Computed values

- trigonal LaLuCu2Ni2 intermetallic (P-3m1, No. 164): OFR2 average DOS within approximately ±0.2 eV of the Fermi level 0.621 states/eV per atom
- hexagonal V6NiBi2 intermetallic (P-62m, No. 189), on the lattice of Ti6NiBi2: BEEF-vdW average DOS within approximately ±0.2 eV of the Fermi level 1.443 states/eV per atom, largest atomic spin magnetic moment 0.000 μ_B
- hexagonal CaMg6La intermetallic (P-6m2, No. 187): hybrid DFT (HSE06) average DOS within approximately ±0.2 eV of the Fermi level 0.718 states/eV per atom
- LaCo2 (Fd-3m), spins alternating (001) planes: OFR2 average DOS within approximately ±0.2 eV of the Fermi level 1.248 states/eV per atom, largest atomic spin magnetic moment 0.009 μ_B